Simulation summary

We ran r²SCAN on monoclinic MgRu₈Ga₂₃ (Cm) and found that its shear modulus is 59 GPa and its elastic modulus is 152 GPa.

When La2AlVO6 (C2/m) is calculated with r²SCAN+U, the shear modulus is 60 GPa and the elastic modulus is 162 GPa.

When hexagonal La₃NiAlS₇ (P6₃) is calculated with r²SCAN, the shear modulus is 28 GPa and the elastic modulus is 73 GPa.

When trigonal HgMnTeO₆ (P321) is calculated with r²SCAN+U, the shear modulus is 53 GPa and the elastic modulus is 142 GPa.